Simulation summary

Crystal  Case  Theory  Remark  Isotropic ⁶⁹Ga hyperfine coupling a [MHz]  Axial ⁶⁹Ga hyperfine coupling b (A∥ = a + 2b) [MHz]
wurtzite GaN  Ga-on-N antisite (Ga_N), charge +1, spin 3/2, about C3v symmetry, nucleus: Ga with 4 N at 1.92 to 1.96 Å, 4.94 Å from the atom with the most spin, mean of 3 alike  DD-PBE0 on HSE06 geometries  the isotropic part lacks core polarization  7.92  1.41